Calculated properties

When trigonal ZnGeN2 in P3m1 (+2.4% [11-20] uniaxial strain, lateral dimensions fixed) is calculated with B3LYP (remark: doubtful: the step to a band edge, which was taken from another method's bands, may not hold here), the theoretical smallest direct gap is 0.510 eV. Experiment gives unstrained ZnGeN2 (orthorhombic, Pna21) a band gap of 3.3 eV (direct).

We ran MACE-MPA-0 (machine-learned potential) on rhombohedral NiCu5 in R-3m and found that its formation energy is 0.42 eV/atom.

We ran revPBE+D3(BJ) on cubic ordered InSb0.75As0.25 in P-43m and found that its theoretical band gap is 0.00 eV.

When rhombohedral Cs2ZrCl3Br3 in R3m (under an applied pressure of 3 GPa) is calculated with DFT-PBEsol, the lattice constant a is 7.135 Å, the lattice constant c is 17.37 Å, the density is 4.574 g/cm³, the mean distance to the nearest neighbour is 2.737 Å and the mean distance from the Zr site to its 6 nearest neighbours is 2.519 Å.

When a nanosheet of ordered W0.5Mo0.5Se2 is calculated with DFT-PBEsol, the mean in-plane Young's modulus of the sheet is 107.9 N/m.

We ran DFT (LDA) on rhombohedral Cu3CoN in R3m and found that its density of states within about 0.2 eV of the Fermi level is 0.738 states/eV per atom and its largest spin moment on one atom is 0.001 μB.

We ran MS2 on Hf2Nb3 in Fmmm (+0.75% biaxial strain in the (100) plane) and found that its density of states within about 0.2 eV of the Fermi level is 1.560 states/eV per atom.

We ran WC on Ti4GeSi7 in C2 and found that its density of states within about 0.4 eV of the Fermi level is 0.351 states/eV per atom.

When trigonal Ge3Si5C5Sn3 in P3m1 ([1-100] axis strained uniaxially by +2%) is calculated with rev-vdW-DF2, the lattice constant a is 3.418 Å, the lattice constant c is 26.58 Å, the density is 4.846 g/cm³, the mean distance to the nearest neighbour is 2.086 Å, the shortest distance from C to its first shell of neighbours is 1.859 Å and the longest distance from C to its first shell of neighbours is 2.215 Å.

When W2TeO9 in Cmmm (-1.2% uniaxial strain along [100]) is calculated with PET-OMat-S (machine-learned potential), the volume is 15.3 Å³/atom.

We ran DFT-PBEsol on GaGe in I-4m2 and found that its lattice constant a is 5.102 Å, its lattice constant c is 2.786 Å, its density is 6.519 g/cm³ and its mean distance to the nearest neighbour is 2.644 Å.

We ran DFT-PBE on tetragonal HfVO4 in P-421m (+1% biaxial strain parallel to (001)) and found that its net magnetic moment is 0.17 μB/atom.